DFT results

When monoclinic Ba₂SeS₂ (C2/m) is calculated with RPA@r2SCAN (remark: doubtful: it includes the strain energy of another functional's geometry), the energy of mixing from Ba2Se3 and Ba2S3 in the P-1 structure is -45.49 meV/atom.